First-principles data

1. CoI₂O₆(001) slab (space group P2₁, no. 4), 9.3 Å thick film: r2SCAN+rVV10 E_vac − E_VBM 5.36 eV
2. Ni₂InSn₂(100) slab (space group Pmmn, no. 59), 8.8 Å thick film: TM work function 4.40 eV
3. Sc₆As₅Se(010) slab (space group C2/m, no. 12), 17.2 Å thick film: r²SCAN mean density of states in a window of roughly ±0.2 eV centred on EF 0.272 states/eV per atom
4. Ag₂HgGeS₂Se₂(110) slab (space group Fmm2, no. 42), 5.8 Å thick film: r²SCAN electron affinity (EA) 4.57 eV
5. BaCuSi (space group P213), Cs substituting for Ba, 1 in 8: HSE mean density of states in a window of roughly ±0.4 eV centred on EF 0.454 states/eV per atom
6. ordered CsNa₀.₅Li₁.₅As (space group Pm, no. 6), Hg_Na center, 1 of 4 replaced: LDA (remark: doubtful) net magnetic moment of the simulation cell (spin only) 0.000 μ_B, largest single-site spin moment (m_max) 0.000 μ_B
7. Cu3Nb2O8 (space group P-1), (010) surface, 14.4 Å film: vdW-DF2 (remark: not the ground state) magnetic moment 0.14 μ_B/atom
8. V₄AlSe₈ (space group F-43m, no. 216): GGA-PBEsol volume per atom 19.5 Å^3/atom